Calculated properties

## CH2 adspecies on the Si termination of Mo5Si3(110)
rev-vdW-DF2 results
q_Bader(ads): -1.23 e
Δφ on adsorption at 1.01 nm² per adsorbate: -0.31 eV
highest adsorbate normal-mode frequency (harmonic approximation): 3027 1/cm

## the gas-phase reaction Al(iPr)3 → Al(iPr)2 + iPr
a collision-limit estimate on ωB97M-V//PBE0-D3(BJ) results
remark: not checked against measurements
log10 of the upper limit to the high-pressure-limit rate constant (s⁻¹) at 200 °C: -13.7
log10 of the upper limit to the high-pressure-limit rate constant (s⁻¹) at 300 °C: -7.9
log10 of the upper limit to the high-pressure-limit rate constant (s⁻¹) at 400 °C: -3.7

## β-Si3N4(0001) surface with 6.0 OH/nm² and 6.0 NH/nm², recoil ejection of Si(OH) from the surface, single 22.09 eV recoil event, entire Si(OH) fragment knocked perpendicularly away from the surface, initially held by 3 Si–N bonds with its Si atom 1.31 Å lower than the highest atom, lateral cell area 1.50 nm², 0 K
r2SCAN molecular dynamics results
Si(OH) center-of-mass kinetic energy along the surface normal at 5.58 fs: 19.72 eV
Si(OH) center-of-mass kinetic energy along the surface normal at 11.2 fs: 15.58 eV
Si(OH) center-of-mass kinetic energy along the surface normal at 17.85 fs: 11.10 eV
Si(OH) center-of-mass kinetic energy along the surface normal at 26.11 fs: 7.51 eV
Si(OH) center-of-mass kinetic energy along the surface normal at 35.83 fs: 5.31 eV
Si(OH) center-of-mass kinetic energy along the surface normal at 47.36 fs: 4.04 eV

## low-density a-InGaZnO4 containing one V_O, ρ = 5.53 g cm⁻³, 168-atom cell, configuration 7
HISS + transition-state theory with r2SCAN prefactors results
remark: a learned potential made the glass; not checked against measurements; the highest saddle's energy is only estimated
lg(D / cm² s⁻¹) at 100 °C for q = +2: -25.3
lg(D / cm² s⁻¹) at 200 °C for q = +2: -20.2
lg(D / cm² s⁻¹) at 300 °C for q = +2: -16.8
lg(D / cm² s⁻¹) at 400 °C for q = +2: -14.4

## amorphous SiO2 with 4.1 OH/nm², reaction [CH3O3S]* + MoCl5 → Cl* + [CH3O3S]MoCl4 at a full inhibitor layer of methanesulfonic acid (bound by MeSO3H + OH* → CH3SO3* + H2O; 3.4 per nm²), less one molecule per cell,, cell footprint 1.45 nm²
rev-vdW-DF2//r2SCAN+rVV10 results
remark: not checked against measurements; a higher saddle may lie on the way; from a constrained structure, not a true saddle; one patch of a glass that a learned potential made; the slab has a lower form
E_TS relative to the separated reactants: 0.46 eV
E_a from the adsorbed state: 1.25 eV

## fluorinated monoclinic HfO2(001), with 7.6 bridging F per nm², recoil ejection of HfF from the surface, kick along the outward normal to the group HfF as a whole with ligands that it shared with its neighbours, which has 4 Hf-O, 1 Hf-F and 1 F-Hf bonds to the surface and whose Hf lies 1.13 Å below the highest atom, 1.06 nm² cell at 0 K
r²SCAN results
mean length of its Hf-O bonds to the surface (before the kick): 2.05 Å
interatomic distance in the Hf–F bond to the surface before momentum transfer: 2.12 Å
interatomic distance in the F–Hf bond to the surface before momentum transfer: 2.12 Å
Hf-F bond length within the group (before the kick): 2.08 Å
total Bader charge of the group before recoil: 1.90 e
QTAIM charge of the kicked Hf atom prior to the kick: 2.63 e

## gas-phase ion-pair formation e⁻ + Hf(NH2)3(NMe2) → Hf(NH2)3⁺ + NMe2⁻ + e⁻
ωB97M-V//ωB97X-D3(BJ) results
remark: not checked against measurements
0 K thermochemical threshold energy: 9.37 eV

## P42/nmc-phase Hf0.5Zr0.5O2 whose cation sites are 6.25% Sr and whose O sites are 3.12% vacant, the vacancies compensating the dopant, in-plane lattice fixed to the polar phase's (111) plane at -2% biaxial strain, most stable orientation of this phase, one Hf15Zr15Sr2O62 special quasirandom structure
r2SCAN+rVV10 results
remark: the tetragonal cell is distorted, and is tetragonal only on average
volume per cation: 33.56 Å3
average in-plane normal stress, (σ_1 + σ_2)/2, tension positive: -3.6 GPa